Within PBEsol, MgPt₂Ni in #123 (no spin) is found to have a DOS near EF (about ±0.4 eV) of 0.973 states/eV per atom and a total energy minus that of the run with ferromagnetic starting moments of 7.14 meV per Ni atom. Within optB88-vdW, orthorhombic lanthanum titanium trioxide is found to have a DOS near EF (about ±0.4 eV) of 0.493 states/eV per atom. IrAl₂BiO₈ in #65 (on the lattice of IrIn2BiO8) was studied in TM, where its DOS near EF (about ±0.4 eV) equals 0.227 states/eV per atom, its spin polarization near EF equals -14.19 % and its maximum local spin moment equals 0.979 μB. Within PBEsol, Zr₈Co₂N in #12 (+2.4% uniaxial strain along [010], other dimensions held) (remark: doubtful: the average over energy may be far from the value at the Fermi level itself, and can even change the other way) is found to have a DOS near EF (about ±0.4 eV) of 0.962 states/eV per atom.